Relaxed structures from a DFT study of CHF3 adsorbed on bare GaAs(110)

They can include metastable forms and reference structures, such as a clean host or a free molecule. Learned potentials proposed many of the starting structures, and made any amorphous part.

A slab (As30CF3Ga30H), relaxed in r2SCAN+rVV10 with the first 24 atoms held:
65
Lattice="11.9803 0 0 0 11.2952 0 0 0 25" pbc="T T F"
As 1.997 1.584 5
As 5.99 1.583 5.001
As 9.984 1.584 5
As 1.997 7.231 5
As 5.99 7.231 5
As 9.984 7.231 5
Ga 0 0.397 5.671
Ga 3.993 0.396 5.671
Ga 7.987 0.396 5.671
Ga 0 6.044 5.671
Ga 3.993 6.044 5.671
Ga 7.987 6.044 5.671
Ga 1.996 2.787 7.159
Ga 5.99 2.787 7.159
Ga 9.984 2.787 7.159
As 0 4.211 7.239
As 3.993 4.21 7.239
As 7.987 4.21 7.239
Ga 1.997 8.434 7.158
Ga 5.99 8.434 7.159
Ga 9.984 8.434 7.158
As 0 9.858 7.238
As 3.994 9.858 7.238
As 7.987 9.858 7.238
As 1.997 1.432 9.231
As 5.989 1.431 9.232
As 9.985 1.43 9.23
Ga 0.001 5.648 9.232
Ga 3.993 5.643 9.234
Ga 7.988 5.646 9.232
As 1.998 7.081 9.233
As 5.99 7.078 9.23
As 9.984 7.081 9.231
Ga 0.003 11.291 9.233
Ga 3.993 11.291 9.233
Ga 7.987 11.293 9.232
As 0.001 4.212 11.222
As 3.994 4.205 11.228
As 7.987 4.206 11.222
As 0.003 9.859 11.23
As 3.993 9.864 11.226
As 7.988 9.859 11.228
Ga 1.993 2.785 11.305
Ga 5.992 2.781 11.307
Ga 9.987 2.788 11.298
Ga 2.001 8.435 11.307
Ga 5.987 8.44 11.296
Ga 9.986 8.437 11.302
Ga 0.006 0.402 12.795
Ga 3.989 0.379 12.828
Ga 7.993 0.406 12.786
Ga 0.002 6.044 12.79
Ga 3.983 6.04 12.793
Ga 8 6.038 12.785
As 5.995 7.215 13.444
As 1.996 1.595 13.463
As 5.995 1.585 13.467
As 9.987 1.591 13.46
As 1.994 7.233 13.469
As 9.986 7.233 13.462
F 3.886 10.082 14.872
H 5.787 9.626 15.348
C 4.837 9.864 15.828
F 4.411 8.859 16.585
F 4.918 10.966 16.57

A slab (As30CF3Ga30H), relaxed in r2SCAN+rVV10 with the first 24 atoms held:
65
Lattice="11.9803 0 0 0 11.2952 0 0 0 25" pbc="T T F"
As 1.997 1.584 5
As 5.99 1.583 5.001
As 9.984 1.584 5
As 1.997 7.231 5
As 5.99 7.231 5
As 9.984 7.231 5
Ga 0 0.397 5.671
Ga 3.993 0.396 5.671
Ga 7.987 0.396 5.671
Ga 0 6.044 5.671
Ga 3.993 6.044 5.671
Ga 7.987 6.044 5.671
Ga 1.996 2.787 7.159
Ga 5.99 2.787 7.159
Ga 9.984 2.787 7.159
As 0 4.211 7.239
As 3.993 4.21 7.239
As 7.987 4.21 7.239
Ga 1.997 8.434 7.158
Ga 5.99 8.434 7.159
Ga 9.984 8.434 7.158
As 0 9.858 7.238
As 3.994 9.858 7.238
As 7.987 9.858 7.238
As 1.996 1.429 9.229
As 5.991 1.429 9.23
As 9.985 1.428 9.23
Ga -0.001 5.649 9.231
Ga 3.992 5.647 9.23
Ga 7.988 5.649 9.23
As 1.997 7.083 9.234
As 5.99 7.081 9.232
As 9.983 7.084 9.232
Ga 0.001 11.289 9.234
Ga 3.993 11.29 9.235
Ga 7.987 11.29 9.235
As 3.991 4.197 11.211
As 7.988 4.206 11.217
As 11.978 4.211 11.22
As 0.002 9.859 11.235
As 3.993 9.868 11.235
As 7.986 9.861 11.235
Ga 1.989 2.783 11.299
Ga 5.993 2.781 11.303
Ga 9.985 2.784 11.3
Ga 2.002 8.439 11.308
Ga 5.986 8.443 11.299
Ga 9.984 8.437 11.305
Ga 0.002 0.405 12.798
Ga 3.993 0.392 12.829
Ga 7.983 0.404 12.803
Ga -0.001 6.039 12.792
Ga 3.988 6.024 12.774
Ga 8.003 6.032 12.786
As 5.991 7.203 13.439
As 1.993 1.601 13.459
As 5.993 1.6 13.463
As 9.983 1.591 13.463
As 2.002 7.218 13.461
As 9.986 7.231 13.466
F 3.739 10.159 14.972
H 4.598 8.524 15.76
F 5.741 10.17 15.823
C 4.539 9.6 15.921
F 4.019 9.899 17.109

A slab (As30CF3Ga30H), relaxed in r2SCAN+rVV10 with the first 24 atoms held:
65
Lattice="11.9803 0 0 0 11.2952 0 0 0 25" pbc="T T F"
As 1.997 1.584 5
As 5.99 1.583 5.001
As 9.984 1.584 5
As 1.997 7.231 5
As 5.99 7.231 5
As 9.984 7.231 5
Ga 0 0.397 5.671
Ga 3.993 0.396 5.671
Ga 7.987 0.396 5.671
Ga 0 6.044 5.671
Ga 3.993 6.044 5.671
Ga 7.987 6.044 5.671
Ga 1.996 2.787 7.159
Ga 5.99 2.787 7.159
Ga 9.984 2.787 7.159
As 0 4.211 7.239
As 3.993 4.21 7.239
As 7.987 4.21 7.239
Ga 1.997 8.434 7.158
Ga 5.99 8.434 7.159
Ga 9.984 8.434 7.158
As 0 9.858 7.238
As 3.994 9.858 7.238
As 7.987 9.858 7.238
As 1.997 1.429 9.23
As 5.991 1.429 9.229
As 9.983 1.428 9.23
Ga -0.001 5.648 9.231
Ga 3.994 5.646 9.231
Ga 7.988 5.649 9.231
As 1.998 7.08 9.231
As 5.99 7.082 9.234
As 9.984 7.083 9.232
Ga 0 11.291 9.234
Ga 3.994 11.29 9.235
Ga 7.986 11.289 9.234
As 0 4.204 11.218
As 3.994 4.197 11.214
As 7.989 4.211 11.22
As 0 9.861 11.234
As 3.995 9.867 11.233
As 7.985 9.859 11.234
Ga 1.994 2.777 11.306
Ga 5.997 2.783 11.3
Ga 9.982 2.784 11.3
Ga 2.001 8.444 11.296
Ga 5.985 8.437 11.308
Ga 9.983 8.437 11.304
Ga 0.002 0.403 12.802
Ga 3.996 0.388 12.831
Ga 7.985 0.404 12.797
Ga 4.002 6.026 12.777
Ga 7.987 6.038 12.791
Ga 11.962 6.032 12.785
As 1.994 7.203 13.435
As 1.995 1.594 13.468
As 5.994 1.6 13.458
As 9.983 1.59 13.463
As 5.987 7.22 13.463
As 9.98 7.231 13.465
F 4.29 10.133 14.952
H 3.185 8.623 15.686
C 3.532 9.62 15.962
F 2.509 10.452 16.157
F 4.288 9.602 17.056
